[r2SCAN meta-GGA] Pd2CuGe (space group Cmcm): interband imaginary permittivity ε″ at 3 eV = 11, interband imaginary permittivity ε″ at 5 eV = 6.7